r²SCAN+rVV10 run on tetragonal scheelite bismuth vanadate, point defect Pt(V), substituted fraction x = 1/4 finished: substitution energy = 10.32 eV